Computed values

Crystal, Symmetry, Case, Method, Result, experiment
rhombohedral TiBaO3, R3m, -1.5% strain applied along the [0001] axis, DFT-PBE, lowest zone-centre optic mode frequency (negative when imaginary) 157.5 cm⁻¹; ε∞ (isotropic average) 5.651; polarization-averaged long-wavelength refractive index 2.377; optical anisotropy Δn (ne − no) -0.140, "unstrained TiBaO3 (P4mm): electronic permittivity = 5.76 (square of refractive index); unstrained TiBaO3 (phase not stated): refractive index = 2.42 (at 632.8 nm, above the Curie temperature); unstrained TiBaO3 (tetragonal, P4mm): size of the birefringence = 0.055 (single crystal, at 589 nm, 298 K)"
Co2BeO4, Fd-3m, -, PBE+U, magnetic moment per atom 0.00 Bohr magnetons per atom, -